Computed values

CHGNet 0.3.0 (machine-learned potential) predicts that RhSn in P63/mmc has a lowest ω_opt(Γ) (< 0 if imaginary) of 65.55 cm^-1.
PBE gives BMn3 in Cmcm, no. 63 (remark: doubtful) a lowest ω_opt(Γ) (< 0 if imaginary) of 168.1 cm^-1.
PBEsol gives α-B in R-3m (-2.4% biaxial strain in the (10-10) plane) a lowest ω_opt(Γ) (< 0 if imaginary) of 486.5 cm^-1, a mean clamped-ion dielectric constant of 9.586 and an isotropically averaged refractive index n(λ → ∞) of 3.096. Experiment gives unstrained B (beta-rhombohedral, R-3m) an electronic permittivity of 8.4 (polycrystal, short-wavelength side of the 21 um absorption band). Experiment gives unstrained B (phase not stated) a refractive index of 3.42 (polycrystal, at 550 nm, about 1000 ppm impurities, mainly carbon).
PBEsol predicts that an atomically thin sheet of Sb2SeTe2 (+3.6% biaxial strain in its plane) has a lowest ω_opt(Γ) (< 0 if imaginary) of 47.96 cm^-1.
PBE+D3(BJ) predicts that Ge9Si in I-4m2, no. 119 has a lowest ω_opt(Γ) (< 0 if imaginary) of 60.83 cm^-1.
PBEsol gives lead titanate in P6_3/mmc, no. 194 (on the lattice of BaTiO3) a lowest ω_opt(Γ) (< 0 if imaginary) of -123.7 cm^-1.
PBE gives rutile ZnF2 in P42/mnm (+3% uniaxial strain along [001], other dimensions held) a lowest ω_opt(Γ) (< 0 if imaginary) of 84.80 cm^-1, a mean clamped-ion dielectric constant of 2.553, an isotropically averaged refractive index n(λ → ∞) of 1.598 and a birefringence (ne − no) of 0.040. Experimentally, unstrained ZnF2 (rutile, P42/mnm) has a refractive index of 1.497 (single crystal).
r2SCAN predicts that As3Ga4P in Amm2, no. 38 (-1.5% biaxial strain in the (001) plane) has a lowest ω_opt(Γ) (< 0 if imaginary) of 62.72 cm^-1.
PBEsol gives Be3HgS2Se2 in P3m1, no. 156 a lowest ω_opt(Γ) (< 0 if imaginary) of 38.45 cm^-1, a mean clamped-ion dielectric constant of 6.778 and an isotropically averaged refractive index n(λ → ∞) of 2.603.
SevenNet-l3i5 (machine-learned potential) predicts that C2MoReS2 in P2/m, no. 10 has a lowest ω_opt(Γ) (< 0 if imaginary) of -174.3 cm^-1.
PBEsol predicts that Al2As2InP in I-4m2, no. 119 (at 0.5 GPa) has a lowest ω_opt(Γ) (< 0 if imaginary) of 61.49 cm^-1.
LDA predicts that AgCu2In in P4/mmm has a lowest ω_opt(Γ) (< 0 if imaginary) of 56.40 cm^-1.